DFT results

Formula & Case & Theory & Remark & Result \\
\hline
hydroxylated monoclinic HfO2(001), with 7.6 bridging OH per nm² & F atom (bonded to 2 Hf of the surface) of reacted MoF6 (split into F5MoO (with O from the slab, on Hf) and F (on Hf)), coverage 0.95 per nm² & r2SCAN on r2SCAN+rVV10 geometries & other products may be lower & ground-state QTAIM charge of F -0.74 e; Bader charge of F with the core hole (hole charge included) -0.01 e; increase in the adsorbate's Bader electron population with the core hole (an overestimate of the charge transfer) 0.34 \\
TiN(111) with a full NH adlayer extending the nitrogen sublattice & F atom (bonded to Ti of the surface) of adsorbed atomic F, adsorbate coverage of 1.08 per nm² & r2SCAN on r2SCAN+rVV10 geometries & an idealized termination; a bond of the surface opens; the hole is probably overscreened in this small cell & Bader charge of F with the core hole (hole charge included) 0.01 e; increase in the adsorbate's Bader electron population with the core hole (an overestimate of the charge transfer) 0.31 \\
α-cristobalite SiO2(101) with 4.9 single silanols per nm² & F atom (in a molecule with no bond to the surface; bonded to Br) of intact adsorbed BrF3, coverage 0.61 per nm² & r2SCAN on r2SCAN+rVV10 geometries & less sure, as electrons probably drifted into a level that the hole pulls down & Bader charge of F with the core hole (hole charge included) 0.09 e; increase in the adsorbate's Bader electron population with the core hole (an overestimate of the charge transfer) 0.30 \\